DFT results

polar orthorhombic ZrO₂ (space group 29) with a cation-site Ge fraction of 6.25% (film constrained in plane to the (111) net of the polar phase, biaxially strained by +2%, own lowest-energy orientation, alloy modeled by one Zr₃₀Ge₂O₆₄ SQS) was studied in HSE06 on r2SCAN+rVV10 geometries (remark: not checked against measurements; the polar phase is strongly distorted; the best-oriented polar phase is strongly distorted), where its energy relative to the polar Pca21 film equals 0.0 meV per formula unit.
the monoclinic polymorph of HfO₂ (space group P21/c) (film constrained in plane to the (101) net of the polar phase, biaxially strained by -2%, in its own energetically favored orientation) was studied in LDA (remark: not checked against measurements; the monoclinic phase is strongly distorted), where its energy relative to the polar Pca21 film equals 41.7 meV per formula unit.
Within HSE06 on r2SCAN+rVV10 geometries, t-ZrO₂:Sr (P42/nmc) with 3.12% Sr on the cation sublattice and 1.56% charge-compensating V_O on the O sublattice (film constrained in plane to the (001) net of the polar phase, biaxially strained by -2%, own lowest-energy orientation, alloy modeled by one Zr₃₁SrO₆₃ SQS) (remark: the same calculation in r2SCAN+rVV10 missed its lab check) is found to have an energy relative to the polar Pca21 film of 18.6 meV per formula unit.
Within RPA@r2SCAN on r2SCAN+rVV10 geometries, the monoclinic polymorph of ZrO₂ (space group P21/c) (film constrained in plane to the (001) net of the polar phase, biaxially strained by 0%, in its own energetically favored orientation) (remark: not checked against measurements) is found to have an energy relative to the polar Pca21 film of -34.1 meV per formula unit.
Within HSE06 on r2SCAN+rVV10 geometries, monoclinic (P21/c) ZrO2 with Ba on 3.12% of the cation sites and compensating vacancies on 1.56% of the O sites (clamped to the polar phase's (001) plane at +3% biaxial strain, in its own lowest orientation, one quasi-random Zr31BaO63 cell) (remark: not checked against measurements) is found to have an energy relative to the polar Pca21 film of -104.0 meV per formula unit.
monoclinic (P21/c) ZrO2 with Mg on 3.12% of the cation sites and compensating vacancies on 1.56% of the O sites (clamped to the polar phase's (001) plane at +3% biaxial strain, in its own lowest orientation, one quasi-random Zr31MgO63 cell) was studied in r2SCAN+rVV10 (remark: not checked against measurements), where its energy relative to the polar Pca21 film equals -94.5 meV per formula unit.
antipolar o-HfO₂ (Pbca) with Ce substituted at 6.25% of the cation sites (film constrained in plane to the (111) net of the polar phase, biaxially strained by -1%, own lowest-energy orientation, alloy modeled by one Hf₃₀Ce₂O₆₄ SQS) was studied in PBEsol (remark: not checked against measurements), where its energy relative to the polar Pca21 film equals -12.6 meV per formula unit.
Within LDA, polar orthorhombic Hf₀.₅Zr₀.₅O₂ (space group 29) with a cation-site Ti fraction of 6.25% (film constrained in plane to the (111) net of the polar phase, biaxially strained by +3%, own lowest-energy orientation, alloy modeled by one Hf₁₅Zr₁₅Ti₂O₆₄ SQS) (remark: not checked against measurements) is found to have an energy relative to the polar Pca21 film of 0.0 meV per formula unit.
Within r2SCAN+rVV10, antipolar orthorhombic (Pbca) Hf0.5Zr0.5O2 with Ca on 3.12% of the cation sites and compensating vacancies on 1.56% of the O sites (clamped to the polar phase's (111) plane at +1% biaxial strain, in its own lowest orientation, one quasi-random Zr16Hf15CaO63 cell) (remark: not checked against measurements) is found to have an energy relative to the polar Pca21 film of -9.0 meV per formula unit.
barium-doped HfO₂ in the polar Pca2_1 phase, Ba on 3.12% of cation sites with compensating V_O on 1.56% of O sites (film constrained in plane to the (111) net of the polar phase, biaxially strained by 0%, own lowest-energy orientation, alloy modeled by one Hf₃₁BaO₆₃ SQS) was studied in HSE06 on r2SCAN+rVV10 geometries (remark: not checked against measurements), where its energy relative to the polar Pca21 film equals 0.0 meV per formula unit.
antipolar orthorhombic (Pbca) Hf0.5Zr0.5O2 with Ge on 6.25% of the cation sites (clamped to the polar phase's (001) plane at -1% biaxial strain, in its own lowest orientation, one quasi-random Hf15Zr15Ge2O64 cell) was studied in r2SCAN (remark: not checked against measurements), where its energy relative to the polar Pca21 film equals 10.6 meV per formula unit.
Within HSE06 on r2SCAN+rVV10 geometries, Pbcn-phase HfO₂ with Al substituting 6.25% of the cations, compensated by O vacancies at 1.56% of O sites (film constrained in plane to the (111) net of the polar phase, biaxially strained by +2%, own lowest-energy orientation, alloy modeled by one Hf₃₀Al₂O₆₃ SQS) (remark: not checked against measurements) is found to have an energy relative to the polar Pca21 film of -2.5 meV per formula unit.
non-polar orthorhombic (Pbcn) Hf0.5Zr0.5O2 with Ce on 6.25% of the cation sites (clamped to the polar phase's (001) plane at 0% biaxial strain, in its own lowest orientation, one quasi-random Hf15Zr15Ce2O64 cell) was studied in r2SCAN+rVV10 (remark: not checked against measurements), where its energy relative to the polar Pca21 film equals 100.1 meV per formula unit.
gallium-doped Hf₀.₅Zr₀.₅O₂, monoclinic P21/c polymorph, 6.25% cation-site substitution, 1.56% of O sites vacant as compensation (film constrained in plane to the (001) net of the polar phase, biaxially strained by +2%, own lowest-energy orientation, alloy modeled by one Hf₁₅Zr₁₅Ga₂O₆₃ SQS) was studied in r2SCAN+rVV10 (remark: not checked against measurements), where its energy relative to the polar Pca21 film equals -64.0 meV per formula unit.
aluminum-doped ZrO₂ in the polar Pca2_1 phase, Al on 6.25% of cation sites with compensating V_O on 1.56% of O sites (film constrained in plane to the (111) net of the polar phase, biaxially strained by +2%, own lowest-energy orientation, alloy modeled by one Zr₃₀Al₂O₆₃ SQS) was studied in PBEsol (remark: not checked against measurements; the polar phase is strongly distorted; the best-oriented polar phase is strongly distorted), where its energy relative to the polar Pca21 film equals 0.0 meV per formula unit.
Within r2SCAN, ZrO₂ in the tetragonal P42/nmc phase with 6.25% cerium substitution on the cation sublattice (film constrained in plane to the (111) net of the polar phase, biaxially strained by +2%, own lowest-energy orientation, alloy modeled by one Zr₃₀Ce₂O₆₄ SQS) (remark: the same calculation in r2SCAN+rVV10 missed its lab check; the tetragonal cell is distorted, and is tetragonal only on average) is found to have an energy relative to the polar Pca21 film of 9.9 meV per formula unit.
magnesium-doped Hf₀.₅Zr₀.₅O₂, monoclinic P21/c polymorph, 3.12% cation-site substitution, 1.56% of O sites vacant as compensation (film constrained in plane to the (001) net of the polar phase, biaxially strained by +2%, own lowest-energy orientation, alloy modeled by one Zr₁₆Hf₁₅MgO₆₃ SQS) was studied in r2SCAN (remark: not checked against measurements), where its energy relative to the polar Pca21 film equals -85.1 meV per formula unit.
yttrium-doped Hf₀.₅Zr₀.₅O₂, monoclinic P21/c polymorph, 6.25% cation-site substitution, 1.56% of O sites vacant as compensation (film constrained in plane to the (111) net of the polar phase, biaxially strained by 0%, own lowest-energy orientation, alloy modeled by one Hf₁₅Zr₁₅Y₂O₆₃ SQS) was studied in r2SCAN (remark: not checked against measurements; the monoclinic phase is strongly distorted), where its energy relative to the polar Pca21 film equals 26.5 meV per formula unit.
antipolar orthorhombic (Pbca) HfO2 with Sr on 3.12% of the cation sites and compensating vacancies on 1.56% of the O sites (clamped to the polar phase's (001) plane at 0% biaxial strain, in its own lowest orientation, one quasi-random Hf31SrO63 cell) was studied in r2SCAN (remark: not checked against measurements), where its energy relative to the polar Pca21 film equals -15.7 meV per formula unit.
Within HSE06 on r2SCAN+rVV10 geometries, antipolar orthorhombic (Pbca) HfO2 with Ca on 3.12% of the cation sites and compensating vacancies on 1.56% of the O sites (clamped to the polar phase's (111) plane at 0% biaxial strain, in its own lowest orientation, one quasi-random Hf31CaO63 cell) (remark: not checked against measurements) is found to have an energy relative to the polar Pca21 film of -12.6 meV per formula unit.
Within LDA, antipolar o-ZrO₂ (Pbca) with Ti substituted at 6.25% of the cation sites (film constrained in plane to the (001) net of the polar phase, biaxially strained by -2%, own lowest-energy orientation, alloy modeled by one Zr₃₀Ti₂O₆₄ SQS) (remark: not checked against measurements) is found to have an energy relative to the polar Pca21 film of -38.9 meV per formula unit.
Within PBEsol, scandium-doped Hf₀.₅Zr₀.₅O₂ in the polar Pca2_1 phase, Sc on 6.25% of cation sites with compensating V_O on 1.56% of O sites (film constrained in plane to the (001) net of the polar phase, biaxially strained by -3%, own lowest-energy orientation, alloy modeled by one Hf₁₅Zr₁₅Sc₂O₆₃ SQS) (remark: not checked against measurements) is found to have an energy relative to the polar Pca21 film of -59.9 meV per formula unit.
Within LDA, lanthanum-doped Hf₀.₅Zr₀.₅O₂ in the polar Pca2_1 phase, La on 6.25% of cation sites with compensating V_O on 1.56% of O sites (film constrained in plane to the (001) net of the polar phase, biaxially strained by +1%, own lowest-energy orientation, alloy modeled by one Hf₁₅Zr₁₅La₂O₆₃ SQS) (remark: not checked against measurements) is found to have an energy relative to the polar Pca21 film of -5.2 meV per formula unit.
Within r2SCAN, t-HfO₂:Sc (P42/nmc) with 6.25% Sc on the cation sublattice and 1.56% charge-compensating V_O on the O sublattice (film constrained in plane to the (001) net of the polar phase, biaxially strained by -3%, own lowest-energy orientation, alloy modeled by one Hf₃₀Sc₂O₆₃ SQS) (remark: the same calculation in r2SCAN+rVV10 missed its lab check; the tetragonal cell has distorted in this method) is found to have an energy relative to the polar Pca21 film of 21.1 meV per formula unit.
Within HSE06 on r2SCAN+rVV10 geometries, antipolar o-HfO₂ (Pbca) with Si substituted at 6.25% of the cation sites (film constrained in plane to the (001) net of the polar phase, biaxially strained by 0%, own lowest-energy orientation, alloy modeled by one Hf₃₀Si₂O₆₄ SQS) (remark: not checked against measurements) is found to have an energy relative to the polar Pca21 film of 34.5 meV per formula unit.
Within r2SCAN, polar orthorhombic Hf₀.₅Zr₀.₅O₂ (space group 29) with a cation-site Si fraction of 6.25% (film constrained in plane to the (001) net of the polar phase, biaxially strained by -2%, own lowest-energy orientation, alloy modeled by one Hf₁₅Zr₁₅Si₂O₆₄ SQS) (remark: not checked against measurements) is found to have an energy relative to the polar Pca21 film of -5.2 meV per formula unit.
Within HSE06 on r2SCAN+rVV10 geometries, scandium-doped ZrO₂, monoclinic P21/c polymorph, 6.25% cation-site substitution, 1.56% of O sites vacant as compensation (film constrained in plane to the (001) net of the polar phase, biaxially strained by +3%, own lowest-energy orientation, alloy modeled by one Zr₃₀Sc₂O₆₃ SQS) (remark: not checked against measurements) is found to have an energy relative to the polar Pca21 film of -126.4 meV per formula unit.
Within r2SCAN, antipolar Pbca-ZrO₂ with 6.25% of the host cations replaced by yttrium and 6.25% by tantalum (film constrained in plane to the (001) net of the polar phase, biaxially strained by -2%, own lowest-energy orientation, alloy modeled by one Zr₂₈Y₂Ta₂O₆₄ SQS) (remark: not checked against measurements) is found to have an energy relative to the polar Pca21 film of -37.5 meV per formula unit.
Within HSE06 on r2SCAN+rVV10 geometries, Pbcn-phase HfO₂ with Mg substituting 3.12% of the cations, compensated by O vacancies at 1.56% of O sites (film constrained in plane to the (001) net of the polar phase, biaxially strained by -3%, own lowest-energy orientation, alloy modeled by one Hf₃₁MgO₆₃ SQS) (remark: not checked against measurements) is found to have an energy relative to the polar Pca21 film of -59.1 meV per formula unit.
Within LDA, t-Hf₀.₅Zr₀.₅O₂:Gd (P42/nmc) with 6.25% Gd on the cation sublattice and 1.56% charge-compensating V_O on the O sublattice (film constrained in plane to the (001) net of the polar phase, biaxially strained by +3%, own lowest-energy orientation, alloy modeled by one Hf₁₅Zr₁₅Gd₂O₆₃ SQS) (remark: the same calculation in r2SCAN+rVV10 missed its lab check; the tetragonal cell is distorted, and is tetragonal only on average) is found to have an energy relative to the polar Pca21 film of 50.3 meV per formula unit.
Within HSE06 on r2SCAN+rVV10 geometries, antipolar o-HfO₂ (Pbca) with Ti substituted at 6.25% of the cation sites (film constrained in plane to the (001) net of the polar phase, biaxially strained by -3%, own lowest-energy orientation, alloy modeled by one Hf₃₀Ti₂O₆₄ SQS) (remark: not checked against measurements) is found to have an energy relative to the polar Pca21 film of -96.3 meV per formula unit.